Compound, Case, Functional, Remark, Adiabatic ionization energy [eV]
gaseous Fe(acac)3, name: tris(acetylacetonato)iron, ωB97M-V//ωB97X-D3(BJ), not checked against measurements; a ground state's spin is unsure, 7.71
gaseous BMe(dmp), name: (3-dimethylaminopropyl)(methyl)boron, ωB97M-V//ωB97X-D3(BJ), not checked against measurements, 3.99